Computed values

Be₂ZnHgS₄ [P4̄2m], under biaxial strain of +1% in the (001) plane, other dimensions fixed by HSE → frequency of the lowest Γ-point optical mode (negative values denote imaginary frequencies) 68.41 1/cm
Hf₅ZrO₆ [P6̄], [11̄00], [0001] shear strain component = +1.5% by r²SCAN → frequency of the lowest Γ-point optical mode (negative values denote imaginary frequencies) 129.7 1/cm